Calculated properties

[HISS + transition-state theory with a kT/h prefactor] vacant O site near the boundary between a nitrided SiO₂ film and the polar faces of the 4H polytype of SiC, 2.3 Å into the amorphous SiO2 from interface 1, the Si face, (0001), of 4H-SiC against nitrided SiO2, total charge +1, reaction: Si-H-Si → Si-Si + H on a nearby anion (remark: one path at one site in one model; a higher saddle may be missing; the products have a lower arrangement; not checked against measurements): log10(k_rev/s⁻¹) with zero-point energy correction at 125 °C = -4.9, log10(k_rev/s⁻¹) with zero-point energy correction at 400 °C = 2.6
[LC-ωPBE + transition-state theory with a kT/h prefactor] a Si dangling bond (backed by two O and one Si) near the interface of SiO2 on Si(111), 1.4 Å into the amorphous SiO2 from interface 1, total charge 0, reaction: Si• + NH3 → Si-NH2 + H (remark: one path at one site in one model; the bonds that change differ from those named; the released atom ends up bonded, not free; only one step of a longer route, starting from an intermediate; not checked against measurements): log10(k_rev/s⁻¹) with zero-point energy correction at 125 °C = 7.7, log10(k_rev/s⁻¹) with zero-point energy correction at 400 °C = 10.1
[r2SCAN + transition-state theory with a kT/h prefactor] O dangling bond (backbond to one Si) near the SiO₂/strained-Si₀.₅Ge₀.₅(001) interface, Si₀.₅Ge₀.₅ strained to Si, 5.3 Å into the amorphous SiO2 from interface 1, total charge 0, reaction: O-H + H′2 → O-H′ + HH′ (remark: one path at one site in one model; the products have a lower arrangement; the same calculation in HSE06 missed its lab check): log10(k_rev/s⁻¹) with zero-point energy correction at 125 °C = -22.2, log10(k_rev/s⁻¹) with zero-point energy correction at 400 °C = -7.6
[RPBE + transition-state theory with a kT/h prefactor] regular Si-O bond near the interface of amorphous SiO₂ on β-Ga₂O₃(2̄01), 1.7 Å into the amorphous SiO2 from interface 1, total charge 0, reaction: Si-O + H2O → Si-OH + H-O (remark: one path at one site in one model; the bonds that change differ from those named; not checked against measurements): log10(k_rev/s⁻¹) with zero-point energy correction at 125 °C = -1.7, log10(k_rev/s⁻¹) with zero-point energy correction at 400 °C = 4.5